compound; system; method; remark; energy of adsorption, negative when adsorption is favorable [eV]
SiMe4 adsorbed on bare α-quartz SiO2(0001), closed by siloxane bridges; coverage 0.70 per nm², intact; r2SCAN+rVV10; not checked against measurements; -0.29